* Cl-doped GaN (P63mc, 1.39% of N sites substituted, 6.1×10²⁰ cm⁻³), periodic array of neutral dopants, at the undoped r2SCAN lattice: r2SCAN (remark: not checked against measurements) average relative change in lattice parameter for an unconstrained cell 0.485 %, relative change in lattice parameter c on relaxing the cell 0.586 %, linear strain transverse to c on releasing the cell constraint 0.434 %, lattice strain Δa/a0 normalised by the number of dopant atoms per unit volume 7.94 Å^3, calculated change in Eg due only to the lattice strain from the dopants -0.103 eV
* 2H-WS2 (P63/mmc) with Sb on 2.08% of the S sites (7.7×10²⁰ cm⁻³), bulk layered crystal, periodic array of neutral dopants, at the undoped r2SCAN+rVV10 lattice: r2SCAN+rVV10 (remark: not checked against measurements) average relative change in lattice parameter for an unconstrained cell 0.240 %, relative change in lattice parameter c on relaxing the cell 0.149 %, linear strain transverse to c on releasing the cell constraint 0.285 %, lattice strain Δa/a0 normalised by the number of dopant atoms per unit volume 3.13 Å^3, calculated change in Eg due only to the lattice strain from the dopants 0.004 eV